Calculated properties

## Sr2TeF2 [I4/mmm, no. 139]
DFT (r2SCAN) results
cell volume per atom: 22.8 Å3/atom

## Ni3B [Pnma], (001) surface, no spin
r2SCAN+rVV10 results
surface formation energy: 2.90 J m-2

## MnGaAl2 [P42/mnm, no. 136]
DFT (r2SCAN) results
density: 4.56 g/cc
formation energy with respect to competing phases: 65 meV per atom
cohesive energy of the solid: 3.45 eV atom⁻¹
density of states at the Fermi energy: 0.06 per eV per atom

## Rh4GeSb3 [Pm, no. 6]
DFT (r2SCAN) results
density: 9.93 g/cc
formation energy with respect to competing phases: 11 meV per atom
cohesive energy of the solid: 4.70 eV atom⁻¹
density of states at the Fermi energy: 0.38 per eV per atom